Simulation summary

crystal  case  method  remark  min. Ge-Se bond length (Ge CN 5) [Å]  longest Ge–Se bond distance at the 5-coordinate Ge site [Å]
monolayer GeSe (SnS type)  at -2% biaxial strain, uniform polarization reversal at fixed lattice, at the transition state  r2SCAN+rVV10  not checked against measurements  2.48  3.28